Simulation summary

| formula | case | theory | remark | 0 K thermochemical threshold energy [eV] |
|---|---|---|---|---|
| gas-phase electron-impact dissociative ionization e + CF₃CF=CH₂ → F⁺ + CH₂CFCF₂ + 2e | parent molecule: 2,3,3,3-tetrafluoropropene | B2GP-PLYP-D3(BJ)//ωB97X-D3(BJ) | this method's mean absolute error is over its lab check's limit | 22.32 |